calcium metagermanate wollastonite, +0.8% biaxial strain in the (001) plane
functional: DFT-r2SCAN
strain energy: 0.774 meV/atom
average in-plane stress (σ_xx + σ_yy)/2 (tensile > 0): 1.351 GPa

CoCN2 (P63/mmc)
functional: DFT-HSE06
bulk modulus B: 176 GPa